Computed values

We ran DFT-PBEsol on Sc6In2N (Fm-3m) and found that its shear modulus is 55 GPa and its Young's modulus is 135 GPa.
We ran r2SCAN+U on Cu15Mg8GeO32 (P1) and found that its shear modulus is 30 GPa and its Young's modulus is 81 GPa.
When Pr2CoSn4 (Amm2) is calculated with r2SCAN+rVV10, the shear modulus is 41 GPa and the Young's modulus is 103 GPa.
When Y7RhZr8N16 (P-1) is calculated with DFT-PBEsol, the shear modulus is 140 GPa and the Young's modulus is 346 GPa.
We ran r2SCAN+rVV10 on GdBi3 (P6_3/mmc) and found that its shear modulus is 9 GPa and its Young's modulus is 26 GPa.
We ran DFT-r2SCAN on Ho2Ir3Ga9 (Cmcm) and found that its shear modulus is 78 GPa and its Young's modulus is 197 GPa.
We ran r2SCAN+rVV10 on ordered W0.75Mo0.25Se2 (P-6m2) and found that its shear modulus is 37 GPa and its Young's modulus is 90 GPa.
When Ge3Te4 (R-3m) is calculated with r2SCAN+D4, the shear modulus is 6 GPa and the Young's modulus is 17 GPa.
When Rh2InSi (Pmmn) is calculated with r2SCAN+rVV10, the shear modulus is 60 GPa and the Young's modulus is 160 GPa.
When Ti10Ga3Sb3 (P-62m) is calculated with DFT-r2SCAN, the shear modulus is 63 GPa and the Young's modulus is 161 GPa.
We ran DFT-r2SCAN on PrRh2Si2 (I4/mmm) and found that its shear modulus is 89 GPa and its Young's modulus is 221 GPa.
When NaMnVO4 (Pnma) is calculated with r2SCAN+rVV10, the shear modulus is 37 GPa and the Young's modulus is 98 GPa.
When Ca2MnF6 (I4/mmm) is calculated with r2SCAN+U, the shear modulus is 27 GPa and the Young's modulus is 74 GPa.
We ran DFT-r2SCAN on K2CuTaSe4 (Fddd) and found that its shear modulus is 9 GPa and its Young's modulus is 24 GPa.
We ran DFT-r2SCAN on Ti4CN3 (I4/mmm) and found that its shear modulus is 210 GPa and its Young's modulus is 507 GPa.
We ran r2SCAN+rVV10 on pyrochlore Y2Ti2O7 and found that its shear modulus is 112 GPa and its Young's modulus is 286 GPa.
When LuScO2 (R-3m) is calculated with r2SCAN+rVV10, the shear modulus is 60 GPa and the Young's modulus is 158 GPa.
When TlNbTeO6 (Ima2) is calculated with DFT-r2SCAN, the shear modulus is 74 GPa and the Young's modulus is 181 GPa.
We ran DFT-r2SCAN on Li7MnTa8O24 (C2/m) and found that its shear modulus is 50 GPa and its Young's modulus is 132 GPa.
We ran r2SCAN+U on Lu2MnTiO6 (P2_1/c) and found that its shear modulus is 78 GPa and its Young's modulus is 204 GPa.
When Ti3TaC2 (R-3m) is calculated with DFT-r2SCAN, the shear modulus is 41 GPa and the Young's modulus is 113 GPa.
When NiSeO4 (Cmcm) is calculated with DFT-r2SCAN, the shear modulus is 50 GPa and the Young's modulus is 126 GPa.
We ran DFT-r2SCAN on AgAuO2 (P2_1/c) and found that its shear modulus is 21 GPa and its Young's modulus is 58 GPa.
In experiments on Ti3SiC2 (P63/mmc), the shear modulus is 143.8 GPa (polycrystal, 298 K, resonant ultrasound spectroscopy) and the Young's modulus is 320 GPa (312 MAX phase, ceramic, approximate). When Ti3SiC2 (P63/mmc) is calculated with DFT-PBEsol, the shear modulus is 151 GPa and the Young's modulus is 360 GPa.